Computed values

ZnNb2C (space group No. 194) by PET-OMat-S (machine-learned potential) -> lowest optical phonon frequency at Γ (imaginary shown as negative) 58.76 cm^-1
La2SeSCl2 (space group No. 31) by LDA (remark: doubtful: it includes the strain energy of another functional's geometry) -> formation energy from the elements -2.4 eV atom⁻¹
RbCl3 (space group R-3m) by r2SCAN -> formation energy from the elements -1.1 eV atom⁻¹
AlGaBeTe4 (space group No. 82) by HSE06 -> lattice parameter along the a axis 5.853 Å, c-axis lattice parameter 11.78 Å, calculated density 5.070 g/cm3, ⟨dNN⟩ 2.516 Å, shortest Te–neighbor distance in the first coordination shell 2.468 Å, longest Te–neighbour distance in the first coordination sphere 2.637 Å
CaSr3O8 (space group No. 3) by mTASK -> CBM effective mass 1.31 m_e
InLaS2 (space group No. 166) by vdW-DF3-opt2 -> V/N 34 Å³/atom
HSbS2 (space group C2/m), +2.4% biaxial strain in the (010) plane, other dimensions held by BEEF-vdW -> computed band-gap energy 1.4 eV
Ta3HfC2N2 (space group No. 156) by PBEsol -> V/N 11 Å³/atom
AgBi3O6 (space group P2/m) by HSE06 -> formation energy from the elements -0.8 eV atom⁻¹
TiCd2O4 (space group No. 12) by AM05 -> V/N 12 Å³/atom
Ga2CuAuO4 (space group No. 187), in the unit cell of AgCuGa2O4 by r2SCAN -> computed band-gap energy 0.7 eV
TaNbC (space group Fmmm) by PBEsol -> lowest optical phonon frequency at Γ (imaginary shown as negative) 146.8 cm^-1